DFT results

HSE06+D3 predicts that tetragonal NaBH4 (P42/nmc, #137) (remark: in the model cell's axes, which needn't be the real crystal's) has a second-order elastic constant C11 of 50.5 GPa, a second-order elastic constant C12 of 9.4 GPa, a second-order elastic constant C13 of 11.8 GPa, a second-order elastic constant C33 of 54.6 GPa, a second-order elastic constant C44 of 10.2 GPa and a second-order elastic constant C66 of 11.6 GPa.
B3LYP predicts that TiOCl (Pmmn, #59) (remark: it relaxed far from the starting structure; from a calculation that gave no moduli) has a second-order elastic constant C11 of 67.0 GPa, a second-order elastic constant C12 of 20.2 GPa, a second-order elastic constant C13 of 0.0 GPa, a second-order elastic constant C33 of 0.1 GPa, a second-order elastic constant C44 of 0.2 GPa and a second-order elastic constant C66 of 35.2 GPa.
r2SCANh predicts that Cs-I (remark: from a calculation that gave no moduli) has a second-order elastic constant C11 of 2.1 GPa, a second-order elastic constant C12 of 1.8 GPa, a second-order elastic constant C13 of 1.8 GPa, a second-order elastic constant C33 of 2.1 GPa, a second-order elastic constant C44 of 1.4 GPa and a second-order elastic constant C66 of 1.4 GPa. Experimentally, it has a C11 of 2.47 GPa (bcc, single crystal, 78 K), a C12 of 2.06 GPa (cubic, single crystal, 78 K) and a C44 of 1.44 GPa (bcc, single crystal, 280 K).
AM05 predicts that MgIn2S4 (Imma, #74) (remark: in the model cell's axes, which needn't be the real crystal's) has a second-order elastic constant C11 of 119 GPa, a second-order elastic constant C12 of 35.8 GPa, a second-order elastic constant C13 of 59.6 GPa, a second-order elastic constant C33 of 90.2 GPa, a second-order elastic constant C44 of 38.2 GPa and a second-order elastic constant C66 of 15.2 GPa.